First-principles data

CsBrF6 [R-3m], on the lattice of CsClF6 / r2SCAN / median energy of the optical transitions 7.752 eV
KNiO6I [P312], -1.2% uniaxial strain along [0001] / PBEsol / median energy of the optical transitions 3.410 eV / energy relative to the unstrained cell 0.526 meV/atom / uniaxial stress, positive in tension -0.645 GPa
B2Cu2S3Se [Pc], -1.5% axial strain in the [100] direction / PBEsol / median energy of the optical transitions 4.959 eV / energy relative to the unstrained cell 1.750 meV/atom / uniaxial stress, positive in tension -2.462 GPa
Cd2Mg2S2SeTe [Pm] / PBEsol / median energy of the optical transitions 5.260 eV